compound; method; remark; segregation energy from its most stable site in bulk Ta (negative if bound) [eV]
carbon diffusing along a symmetric Σ3 (111)[1-10] tilt grain boundary in BCC tantalum; r2SCAN; this method missed its lab check; -0.81